| compound | symmetry | case | functional | remark | result |
|---|---|---|---|---|---|
| CuHg2InSe4 | I-42m, tetragonal | - | r2SCAN meta-GGA | - | density 6.90 g/cm³; energy above competing phases 2 meV/atom; cohesive energy 2.57 eV/atom; states at Fermi level 0.01 per eV per atom |
| Ag7Cu(P2O7)4 | C2 | - | r2SCAN meta-GGA | without LO-TO splitting | highest zone-center phonon 1141 cm⁻¹ |
| Ca2In3Sn3 | Pmmm, orthorhombic | - | r2SCAN meta-GGA | - | density 6.18 g/cm³; energy above competing phases 42 meV/atom; cohesive energy 3.04 eV/atom; states at Fermi level 0.48 per eV per atom |
| ZrAl4C4 | P-3m1, trigonal | chlorine interstitial (Cl_i) | r2SCAN meta-GGA | - | binding energy of one added Cl atom -3.76 eV; volume that one added Cl atom takes up 22.3 Å³; change of the cell's net moment with one Cl atom added 0.00 μB |
| BaRh5Sb3 | Cmcm, orthorhombic | - | r2SCAN meta-GGA | - | shear modulus 46 GPa; Young's modulus 124 GPa |
| Sc2Co3Si | P63/mmc | - | r2SCAN+rVV10 | - | density 5.95 g/cm³; energy above competing phases 13 meV/atom; cohesive energy 5.23 eV/atom; states at Fermi level 0.68 per eV per atom |
| Fe2P-type Pd2Ge | - | no spin | r2SCAN meta-GGA | - | volume 15 Å³ per atom |
| CuHg2AlS4 | I-4, tetragonal | neutral mercury vacancy (V_Hg), Hg-rich | r2SCAN meta-GGA | - | formation energy 1.1 eV |